When the neutral Te vacancy (V_Te) in La4PoTe3 (Pm-3m, no. 221) (calculated in a cell of 32 atoms) is calculated with r2SCAN, the density of states within about 0.4 eV of the Fermi level is 0.737 states/eV per atom. When P at the N position (P_N) in Mo2AlN (P6_3/mmc, no. 194) (doped with 25% phosphorus) is calculated with PBEsol, the density of states within about 0.4 eV of the Fermi level is 0.670 states/eV per atom. We ran r2SCAN on W at the Zr position (W_Zr) in ZrNi2Si2 (I4/mmm, no. 139) (1-in-5 replacement) and found that its density of states within about 0.4 eV of the Fermi level is 0.542 states/eV per atom. When a neutral Bi-on-Sn antisite defect (Bi_Sn) (site 1 of 2) in Pd12Sn3Bi (P4/mmm, no. 123) (calculated in a cell of 32 atoms) is calculated with TASK, the density of states within about 0.4 eV of the Fermi level is 0.336 states/eV per atom. When the neutral Zn vacancy (V_Zn) (next to 1 Al and 1 Zn) in Sr3Zn3Al (P-1, no. 2) (calculated in a cell of 28 atoms) is calculated with PBEsol, the density of states within about 0.4 eV of the Fermi level is 0.742 states/eV per atom. When Zn at the Mg position (Zn_Mg) in MgIn8 (I4/mmm, no. 139) (1-in-4 replacement) is calculated with HISS (remark: doubtful), the density of states within about 0.4 eV of the Fermi level is 0.403 states/eV per atom. We ran r2SCAN on La2In3Al (Fmmm, no. 69) and found that its density of states within about 0.4 eV of the Fermi level is 0.548 states/eV per atom. We ran MS2 on ScNiSn (F-43m) and found that its density of states within about 0.4 eV of the Fermi level is 0.896 states/eV per atom. We ran vdW-DF-cx on Cu at the Zn position (Cu_Zn) in Ba2ZnSi3 (Fmmm, no. 69) (1-in-4 replacement) and found that its density of states within about 0.4 eV of the Fermi level is 0.411 states/eV per atom. We ran HSE06 on Mg6Ga5N (R-3c, no. 167) and found that its density of states within about 0.4 eV of the Fermi level is 0.237 states/eV per atom. We ran LDA on Ti5Ge3 (P6_3/mcm, no. 193) and found that its density of states within about 0.4 eV of the Fermi level is 0.790 states/eV per atom. We ran LDA on Cl at the S position (Cl_S) (site 3 of 6) in TiSn3S6Te2 (P3m1, no. 156) (1-in-24 replacement) (remark: doubtful) and found that its density of states within about 0.4 eV of the Fermi level is 0.376 states/eV per atom. When Ta at the Sc position (Ta_Sc) in Sc2TiNbGe2 (P-4m2, no. 115) (1-in-8 replacement) is calculated with r2SCAN+SOC, the density of states within about 0.4 eV of the Fermi level is 0.662 states/eV per atom. We ran HSE06 on Zr substituting for U in UFeC2 (P4/nmm) (1 in 8) and found that its density of states within about 0.4 eV of the Fermi level is 0.398 states/eV per atom. When Y2Cu2Te (P-6m2, no. 187) is calculated with PBEsol, the density of states within about 0.4 eV of the Fermi level is 0.644 states/eV per atom. We ran r2SCAN on a neutral Nb vacancy in NbCoNiAl (F-43m) (32-atom cell) and found that its density of states within about 0.4 eV of the Fermi level is 0.518 states/eV per atom, its spin polarisation near the Fermi level is -10.98 %, its net spin moment of the cell is 13.21 μB and its largest spin moment on one atom is 1.374 μB.